BiCsLi4RbSb in Pmm2, no. 25
functional: HSE06
ΔE_mix vs. Pmm2 CsRbLi4Sb2 and Pmm2 CsRbLi4Bi2: 0.262 meV per atom
hole effective mass mh* harmonically averaged over directions: 0.311 mₑ